Computed values

Task: estimate the DFT-r2SCAN result for orthorhombic strontium indium germanide Sr$_{4}$InGe$_{3}$ [Pmm2, No. 25].
Answer: field gradient Vzz (In) 4.38 ×10²¹ V/m², field gradient's asymmetry (In) 0.75, quadrupole coupling size (In) 81.7 MHz and highest NQR line (In) 13.0 MHz

Q: What does r²SCAN+rVV10 give for tetragonal silver beryllium tin telluride Ag$_{2}$BeSnTe$_{4}$ [I$\bar{4}$2m, No. 121]?
A: The field gradient Vzz (Ag) is -4.04 ×10²¹ V/m², the field gradient's asymmetry (Ag) is 0.00, the field gradient Vzz (Be) is -0.02 ×10²¹ V/m², the field gradient Vzz (Sn) is 3.79 ×10²¹ V/m², the field gradient's asymmetry (Sn) is 0.00 and the field gradient Vzz (Te) is 45.7 ×10²¹ V/m².

Task: estimate the r²SCAN+rVV10 result for CaSnAs [P4/nmm].
Answer: field gradient Vzz (Ca) 3.72 ×10²¹ V/m², field gradient's asymmetry (Ca) 0.00, quadrupole coupling size (Ca) 3.67 MHz, highest NQR line (Ca) 0.786 MHz, field gradient Vzz (Sn) -13.1 ×10²¹ V/m² and field gradient's asymmetry (Sn) 0.00

Task: estimate the DFT-r2SCAN result for cerussite (lead carbonate).
Answer: field gradient Vzz (Pb) 9.56 ×10²¹ V/m², field gradient's asymmetry (Pb) 0.42, field gradient Vzz (C) 2.92 ×10²¹ V/m² and field gradient's asymmetry (C) 0.01

Task: estimate the DFT-r2SCAN result for Ca3Rh2Zn [R-3c].
Answer: field gradient Vzz (Zn) -9.85 ×10²¹ V/m², field gradient's asymmetry (Zn) 0.00, quadrupole coupling size (Zn) 29.1 MHz and highest NQR line (Zn) 8.72 MHz

Q: What does DFT-r2SCAN give for Mn2CoGaN [C2/m]?
A: The field gradient Vzz (Mn) is -8.46 ×10²¹ V/m², the field gradient's asymmetry (Mn) is 0.17, the quadrupole coupling size (Mn) is 67.5 MHz, the highest NQR line (Mn) is 20.1 MHz, the field gradient Vzz (Co) is -6.86 ×10²¹ V/m² and the field gradient's asymmetry (Co) is 0.48.

Task: estimate the r²SCAN+rVV10 result for orthorhombic Ac$_{2}$NBr$_{3}$ [Ibam, No. 72].
Answer: field gradient Vzz (Ac) 16.7 ×10²¹ V/m², field gradient's asymmetry (Ac) 0.88, field gradient Vzz (N) -0.84 ×10²¹ V/m², field gradient's asymmetry (N) 0.46, quadrupole coupling size (N) 0.414 MHz and highest NQR line (N) 0.358 MHz

Task: estimate the DFT-r2SCAN result for Ta3PdCu [I4mm].
Answer: field gradient Vzz (Pd) -2.42 ×10²¹ V/m², field gradient's asymmetry (Pd) 0.00, quadrupole coupling size (Pd) 38.6 MHz, highest NQR line (Pd) 11.6 MHz, field gradient Vzz (Cu) -0.45 ×10²¹ V/m² and field gradient's asymmetry (Cu) 0.00